We ran r²SCAN on lanthanum incorporated on the zirconium sublattice complexed with phosphorus incorporated on the silicon sublattice in zirconium(IV) silicate [I4₁/amd, tetragonal] (lowest-energy structure taken separately for each charge) (remark: not checked against measurements) and found that its lowest principal value of the elastic dipole (positive if it expands the crystal) (charge -2, Fermi level at the valence band top) is 27.6 eV, its middle principal value of the elastic dipole (positive if it expands the crystal) (charge -2, Fermi level at the valence band top) is 31.2 eV and its highest principal value of the elastic dipole (positive if it expands the crystal) (charge -2, Fermi level at the valence band top) is 40.7 eV. We ran rev-vdW-DF2//r2SCAN+rVV10 on the reaction O-H* + Si2Cl6 → O-Si(SiCl3)Cl2* + HCl (first ligand exchange; SiCl3 = trichlorosilyl) on hydroxylated MgO(111), with 13.1 bridging OH per nm² (0.91 nm² supercell) (remark: r2SCAN+rVV10 missed its lab check on barriers) and found that its activation barrier (from the start of the path) is 0.43 eV, its transition-state energy (relative to the separated reactants) is 0.09 eV, its reverse barrier (from an intermediate) is 1.81 eV and its overall barrier (largest rise from any state to a later one, desorption included) is 0.58 eV. We ran DD-PBE0 on HSE06 geometries on scandium incorporated on the hafnium sublattice in o-hafnium(IV) oxide [Pca2₁, orthorhombic] (charge 0, spin 1/2, about C1 symmetry, nucleus: O with 3 Hf at 2.04 to 2.16 Å, 2.74 Å from the atom with the most spin) (remark: a lower, rearranged state exists; the electron may be partly the host's own) and found that its isotropic ¹⁷O hyperfine coupling a is -5.01 MHz, its axial ¹⁷O hyperfine coupling b (A∥ = a + 2b) is -4.95 MHz, its quadrupole coupling eQVzz/h of ¹⁷O is 2.34 MHz and its net spin on the atom (in its Voronoi cell) is 0.026 electrons. We ran PBEsol on HSE06 geometries on Mg on C's site next to N on C's site in C [Fd-3m] (charge +1, spin 1, about C3v symmetry, nucleus: C with 4 C at 1.53 to 1.54 Å, 3.7 Å from the atom with the most spin, mean of 6 alike) and found that its isotropic ¹³C hyperfine coupling a is 2.39 MHz, its axial ¹³C hyperfine coupling b (A∥ = a + 2b) is 0.85 MHz and its net spin on the atom (in its Voronoi cell) is 0.011 electrons. We ran r2SCAN molecular dynamics on the recoil ejection of H from the surface of HCl/Si(100) at a coverage of 6.8 HCl per nm² (starting from the clean p(2×2) buckled-dimer surface) (3.861 eV H recoil perpendicular to and away from the surface, site 1.87 Å below the outermost atom, 1 H–Si surface bond, cell area 1.18 nm², 0 K, one run) and found that its gain in potential energy (at 50.95 fs) is 3.47 eV. When the reaction Co(CH2CHCH)* → Co* + CH2CHCH* on Co/Si-terminated CoSi2(110) is calculated with RPBE//rev-vdW-DF2 (remark: the barrier may be far too high, as the top wasn't joined to the reactant; no saddle, as the path falls straight to the products), the energy of the proposed path's top above the adsorbed reactant is 0.26 eV. We ran optB88-vdW//rev-vdW-DF2 on the reaction Rh(cod)(Cp)* + O* → Rh(cyclo[CCH2CH2CHCHCH2CH2CH])(Cp)* + OH* on Rh(100) (cod: 1,5-cyclooctadiene) (remark: this method puts whole depositions too far uphill; an adsorbate's ring lies on the surface, and has nearly left its metal) and found that its reaction energy (each species adsorbed separately) is -2.00 eV. When SnO₂:Mn (P42/mnm, 4.17% of the Sn sublattice, [Mn] = 1.1×10²¹ cm⁻³) (periodic dopants in charge state q = 0, undoped lattice parameters from r2SCAN, w/o SOC) is calculated with LAK on r2SCAN geometries (remark: not checked against measurements), the mean energy of the lowest minority-spin Mn d level in the conduction band (above the valence band edge) is 2.71 eV, the bottom of the lowest minority-spin Mn d level in the conduction band (above the valence band edge) is 2.69 eV, the top of the lowest minority-spin Mn d level in the conduction band (above the valence band edge) is 2.73 eV, the filling of the lowest minority-spin Mn d level in the conduction band is 0.0 % and the share on Mn of the lowest minority-spin Mn d level in the conduction band is 87 %. When F on O's site in amorphous In-Ga-Zn oxide (In:Ga:Zn = 2:3:1) (at an O site originally bonded to Ga at 1.88 Å, Ga at 2.02 Å, Zn at 2.12 Å, In at 2.22 Å) is calculated with HISS (remark: a learned potential made the glass; not checked against measurements; one site in one model; one of its charges may have a lower form; includes a lasting rearrangement of the glass), the transition level below conduction band (+1/-1) is -0.85 eV. When the second transition state in the aqueous cleavage of the Si-O bond of SiF3-OAl(OH)3⁻ (a cluster model of a silicate of Al) by water (helped by H3PO4) (3 further explicit waters, etchant at 1 mol/L, associative path; at this point: 2 H transfers) is calculated with ωB97M-V/SMD//B3LYP-D4, the Si-O Wiberg bond order (bond to the leaving group) is 0.66, the intrinsic atomic orbital charge on the central Si is 2.00 e and the intrinsic atomic orbital charge on the leaving O is -0.93 e. When a substrate-free Hf₀.₅Zr₀.₅O₂ film 6 cation layers thick, cut parallel to the (001) plane of the tetragonal P42/nmc crystal (indexed using lattice parameters 3.6, 3.6 and 5.2 Å, alternating planes of hafnium and zirconium, uptake of 1 HCl per 26 Å² cell on each face) is calculated with r2SCAN on r2SCAN+rVV10 geometries (remark: not checked against measurements; the film left that phase as it relaxed, and what it became depends on the search; the bare film is only metastable), the energy change from the bare film (per HCl taken up, negative if favorable) is -1.923 eV. When Ti on Si's site next to interstitial F in 4H-SiC [P63mc] (4H polytype, charge 0, spin 1/2, on the quasi-cubic site of Si, about Cs symmetry) is calculated with DD-PBE0 on HSE06 geometries (remark: this charge is never the stable one), the net spin on all the C atoms is 0.18 electrons, the net spin on all the F atoms is 0.02 electrons, the net spin on all the Si atoms is 0.20 electrons and the net spin on all the Ti atoms is 0.60 electrons. We ran RPBE on r2SCAN geometries on Be migration by the vacancy mechanism in V2N [P-31m] (on V's site, paired with a vacancy of V) (remark: not checked against measurements; a structure wasn't relaxed in its final electronic state) and found that its solute-vacancy binding energy (positive if they attract) is 0.37 eV. We ran r²SCAN on a tantalum interstitial in zirconium(IV) carbide [Fm3̄m, cubic] (remark: not checked against measurements) and found that its solution energy (against bulk Ta) is 8.14 eV. When cleavage fracture on a (0001) plane decorated with Se_Ru substitutional defects in elemental ruthenium [P6₃/mmc, hexagonal] (Se at the cleaved surface after relaxation, Se areal density 3.95 nm⁻², i.e. 1 per 4 in-plane primitive cells, uncharged cell, interlayer spacing 2.13 Å at the cut) is calculated with r²SCAN, the Bader charge of Se is -0.35 e, the shortest Se-Ru distance is 2.49 Å and the height of Se above the outermost host atom is 0.97 Å. We ran HSE06 on rhodium incorporated on the beryllium sublattice in alpha-beryllium monoxide (remark: a charge may not be stable; the carriers may be the host's own) and found that its highest stable charge is 3 e. When decomposition of adsorbed CH₃NH to adsorbed CH₃ and adsorbed NH on Al/Ru-terminated RuAl(110) is calculated with harmonic transition-state theory on optB88-vdW//rev-vdW-DF2 (remark: the same calculation in rev-vdW-DF2 missed its lab check on barriers), the log10 of the forward rate constant in s⁻¹ (200 °C) is 0.0, the log10 of the forward rate constant in s⁻¹ (300 °C) is 2.3, the log10 of the forward rate constant in s⁻¹ (400 °C) is 4.0 and the log10 of the backward rate constant in s⁻¹ (300 °C, per site at unit coverages) is -3.3. When a surface Ge atom (bonded to 3 Si, and to C of the adsorbate; 2.0 Å below the adsorbate-free surface's top heavy atom) beside reacted GaMe3 (split into C2H6ClGa (with Cl from the slab, on Cl) and CH3 (on Ge)) on Si0.5Ge0.5(100)-(2×1), with one Cl on each dimer atom (coverage 0.82 per nm²) is calculated with r2SCAN+rVV10 (remark: one random arrangement of the alloy; other products may be lower), the shortest bond length Ge-Si is 2.40 Å, the longest bond length Ge-Si is 2.45 Å and the bond length Ge-C (to the adsorbate) is 1.96 Å. We ran r²SCAN on an In atom (with a share of the trapped electrons; neighbours O at 2.07, 2.20, 2.24 and 2.31 Å; H at 2.30 Å; nearest metal In at 2.80 Å; 1.95 Å from the defect) at an O vacancy with one H 2.3 Å away (charge -1; as H on metal; the missing O was bonded to 3 In and 1 Ga; the metals nearest to the vacant site are In at 1.9 Å, In at 1.9 Å, Ga at 2.1 Å, In at 2.6 Å and Ga at 3.6 Å) in amorphous-phase InGaZnO₄ (remark: a learned potential made the glass; it may ionize in a larger cell; metals trap two of the electrons, and in HSE06 such forms are almost never as stable as charge +1) and found that its gain of s electrons in the atom's sphere (relative to the same atom without the defect) is 0.09. When SiClF₃* ⟶ SiClF₂* + F* on the Si-terminated ZrSi₂(021) surface (c < a < b) is calculated with rev-vdW-DF2 (remark: this method missed its lab check; the saddle is mainly another motion than the bond's breaking), the activation barrier from the adsorbed reactant is 0.35 eV and the energy of the transition state relative to the gas-phase reactant is 0.10 eV. When Al(CH₃)₂Cl on Al/Ni-terminated NiAl(110) + 1.2 iPr-dad/nm² precoverage (1.64 nm² cell, iPr-dad: 1,4-diisopropyl-1,4-diazabutadiene) is calculated with RPBE//rev-vdW-DF2 (remark: the same calculation in rev-vdW-DF2 missed its lab check on clean surfaces; the clean surface's cell may differ in width), the change in adsorption energy from the clean surface (positive if weaker) is 0.39 eV. When an O atom (bonded to 1 Ga and 2 Zn at 1.82 to 1.93 Å) in amorphous oxide of Ga and Zn in the atomic ratio 2:1 (quenched structure 7, no defects) is calculated with LAK on r2SCAN geometries (remark: such values missed their lab check; a learned potential made the glass), the quadrupole coupling C_Q of ¹⁷O is 2.80 MHz. When zirconium incorporated on the silicon sublattice complexed with an oxygen monovacancy in low quartz (silicon(IV) oxide) (total magnetic moment 0 μB for q = +2 and 1 μB for q = +1, metastable configuration at q = +2) is calculated with DD-r2SCAN (remark: one charge is never the lowest (negative U)), the mass-weighted displacement ΔQ between the charge states (+2/+1) is 9.21 amu^½ Å and the largest displacement of an atom between the charge states (+2/+1) is 1.18 Å. When gaseous InMe2(iPr-amd)⁻ (doublet, rearranged, anion of: (N,N'-diisopropylacetamidinato)dimethylindium) is calculated with ωB97X-D3(BJ) (remark: the ion is at best metastable), the zero-point energy is 8.543 eV.